Task: estimate the r2SCAN result for MgCuAu₆ (P4/mmm).
Answer: elastic stiffness C11 172 GPa, elastic stiffness C12 117 GPa, elastic stiffness C13 132 GPa, elastic stiffness C33 161 GPa, elastic stiffness C44 32.4 GPa and elastic stiffness C66 15.9 GPa

Task: estimate the r2SCAN+rVV10 result for C₆H₁₄O₂S₂ (P1̄).
Answer: elastic stiffness C11 28.8 GPa, elastic stiffness C12 6.5 GPa, elastic stiffness C13 4.9 GPa, elastic stiffness C22 26.0 GPa, elastic stiffness C23 16.3 GPa and elastic stiffness C33 17.8 GPa

Task: estimate the r2SCAN result for ordered Hf₀.₅Ti₀.₅O₂ (P2₁2₁2).
Answer: elastic stiffness C44 86.2 GPa, elastic stiffness C55 93.1 GPa and elastic stiffness C66 122 GPa

Q: What does r2SCAN give for Ca6Mg5Al (Immm)?
A: The elastic stiffness C11 is 61.9 GPa, the elastic stiffness C12 is 23.8 GPa, the elastic stiffness C13 is -0.3 GPa, the elastic stiffness C22 is 37.8 GPa, the elastic stiffness C23 is 24.3 GPa and the elastic stiffness C33 is 60.6 GPa.

Q: What does r2SCAN+rVV10 give for PtTeSe₄ (C2/m)?
A: The elastic stiffness C46 is -0.9 GPa.

Q: What does r2SCAN give for heazlewoodite (nickel subsulphide)?
A: The elastic stiffness C11 is 233 GPa, the elastic stiffness C12 is 120 GPa, the elastic stiffness C13 is 78.5 GPa, the elastic stiffness C33 is 233 GPa, the elastic stiffness C44 is 59.1 GPa and the elastic stiffness C14 is 4.3 GPa.

Q: What does r2SCAN give for Er₃FeSi₃ (C2/m)?
A: The elastic stiffness C11 is 192 GPa, the elastic stiffness C12 is 58.1 GPa, the elastic stiffness C13 is 35.3 GPa, the elastic stiffness C22 is 186 GPa, the elastic stiffness C23 is 60.4 GPa and the elastic stiffness C33 is 202 GPa.

Q: What does r2SCAN+rVV10 give for Rb₂GeSe₃ (C2/m) (remark: elastically unstable)?
A: The elastic stiffness C11 is 28.6 GPa, the elastic stiffness C12 is 3.5 GPa, the elastic stiffness C13 is 13.2 GPa, the elastic stiffness C22 is 42.6 GPa, the elastic stiffness C23 is 7.3 GPa and the elastic stiffness C33 is 37.9 GPa.